Calculated properties

Task: estimate the RPBE//r2SCAN+rVV10 result for the reaction Hf* + 4 F* + 3 H2O(g) → Hf vacancy + HfF(OH)3(g) + 3 HF(g) at a top Hf atom (originally bonded to 6 F) on HfF4(100) (1.52 nm² cell) (remark: r2SCAN+rVV10 missed its lab check on which materials etch).
Answer: overall ΔE per removed atom 2.52 eV

Task: estimate the RPBE//r2SCAN+rVV10 result for the reaction Y* + 3 F* + pyridine(g) → Y vacancy + YF3(py)(g) (py = pyridine) at a top Y atom (originally bonded to 3 O and 3 F) on fluorinated bixbyite Y2O3(111), with 3.1 F per nm² (1.94 nm² cell) (remark: not checked against measurements).
Answer: overall ΔE per removed atom 4.93 eV

Task: estimate the rev-vdW-DF2//r2SCAN+rVV10 result for the etch reaction ZnF2(s) + 2 CH3CN(g) → ZnF2(CH3CN)2(g) of solid ZnF₂ in P42/mnm (remark: only r2SCAN+rVV10 has a lab check's verdict).
Answer: overall ΔE per removed atom 1.22 eV

Q: What does RPBE//r2SCAN+rVV10 give for the reaction Cr* + 3 F* + 3 CH4(g) → Cr vacancy + Cr(CH3)3(g) + 3 HF(g) at a top Cr atom (originally bonded to 5 F) on CrF₃(01-12) at its fivefold site (1.27 nm² cell) (remark: r2SCAN+rVV10 missed its lab check on which materials etch; includes a rearrangement of the surface; its electronic state is in doubt)?
A: The overall ΔE per removed atom is 8.05 eV.

Q: What does r2SCAN+rVV10 give for the etch reaction ScF3(s) + 2 CH3CN(g) → ScF3(CH3CN)2(g) of bulk ScF3 in Pm-3m?
A: The overall ΔE per removed atom is 1.79 eV.

Task: estimate the HSE06-D3(BJ)//r2SCAN+rVV10 result for the reaction Al* + 3 F* + 2 NH3(g) → AlF(NH2)2(g) + 2 HF(g) at the added Al atom (originally bonded to 5 F) on α-AlF3(01-12) with one added AlF3 unit (1.92 nm² cell) (remark: r2SCAN+rVV10 missed its lab check on which materials etch).
Answer: overall ΔE per removed atom 4.95 eV

Q: What does ωB97M-V//r2SCAN+rVV10 give for the etch reaction SnF4(s) + 3 HCOOH(g) → SnF(HCOO)3(g) + 3 HF(g) of solid SnF₄ in I4/mmm (remark: only r2SCAN+rVV10 has a lab check's verdict)?
A: The overall ΔE per removed atom is 1.47 eV.

Task: estimate the rev-vdW-DF2//r2SCAN+rVV10 result for the reaction Hf* + 4 F* + Hacnac(g) → Hf vacancy + HfF3(acnac)(g) + HF(g) (acnac = 4-iminopent-2-en-2-olate) at a top Hf atom (originally bonded to 6 F; already out on the surface, 6.3 Å from its lattice site) on fluorinated monoclinic HfO2(-111), with 18.3 F per nm² (in a rebuilt form of the surface, 1.31 nm² cell) (remark: r2SCAN+rVV10 missed its lab check on which materials etch; the surface has many rebuilt forms, and lower ones may exist; the surface is metastable, as it has a lower form).
Answer: overall ΔE per removed atom 1.87 eV

Task: estimate the HSE06-D3(BJ)//r2SCAN+rVV10 result for the reaction Zr* + 4 F* + 2 CO(g) → Zr vacancy + ZrF4(CO)2(g) at a top Zr atom (originally bonded to 6 F) on amorphous-phase ZrF₄ (1.39 nm² cell) (remark: not checked against measurements; one site of one small amorphous model).
Answer: overall ΔE per removed atom 2.21 eV

Q: What does RPBE//r2SCAN+rVV10 give for the reaction Sn* + 4 F* + 3 C2H6(g) → Sn vacancy + SnF(C2H5)3(g) + 3 HF(g) at a top Sn atom (originally bonded to 5 O and 1 F) on rutile SnO₂(110) fluorinated to a coverage of 9.3 F atoms/nm² (1.29 nm² cell) (remark: r2SCAN+rVV10 missed its lab check on which materials etch; sensitive to the slab's thickness)?
A: The overall ΔE per removed atom is 4.92 eV.

Task: estimate the RPBE//r2SCAN+rVV10 result for the etch reaction 1/2 La2O3(s) + 3 HCl(g) + 2 NH3(g) → LaCl3(NH3)2(g) + 1.5 H2O(g) of solid La₂O₃ in P-3m1 (remark: only r2SCAN+rVV10 has a lab check's verdict).
Answer: overall ΔE per removed atom -2.34 eV

Q: What does ωB97M-V//r2SCAN+rVV10 give for the reaction Mg* + 2 Cl* + 2 CNCH3(g) → Mg vacancy + MgCl2(CNCH3)2(g) at a top Mg atom (originally bonded to 5 Cl) on (10-14) facet of MgCl₂ (1.56 nm² cell) (remark: not checked against measurements)?
A: The overall ΔE per removed atom is 1.59 eV.

Q: What does r2SCAN+rVV10 give for the etch reaction PdCl2(s) + HI(g) → PdClI(g) + HCl(g) of solid PdCl₂ in Pnnm (remark: another spin state is close in energy)?
A: The overall ΔE per removed atom is 2.36 eV.

Task: estimate the HSE06-D3(BJ)//r2SCAN+rVV10 result for the reaction La* + 3 F* + 2 PEt3(g) → La vacancy + LaF3(PEt3)2(g) at a top La atom (originally bonded to 9 F) on (0001) facet of LaF₃ (1.33 nm² cell) (remark: not checked against measurements).
Answer: overall ΔE per removed atom 4.01 eV

Q: What does HSE06-D3(BJ)//r2SCAN+rVV10 give for the reaction In* + 3 F* + 2 H2O(g) → In vacancy + InF(OH)2(g) + 2 HF(g) at a top In atom (originally bonded to 6 F) on (01-12) facet of InF₃ (1.17 nm² cell) (remark: r2SCAN+rVV10 missed its lab check on which materials etch)?
A: The overall ΔE per removed atom is 5.32 eV.

Task: estimate the RPBE//r2SCAN+rVV10 result for the reaction Cu* + Cl* + CH3SH(g) → Cu vacancy + Cu(SCH3)(g) + HCl(g) at a top Cu atom (originally bonded to 3 Cl) on CuCl(110) (1.60 nm² cell) (remark: r2SCAN+rVV10 missed its lab check on which materials etch; the whole slab distorted, so it may not be the real surface).
Answer: overall ΔE per removed atom 1.87 eV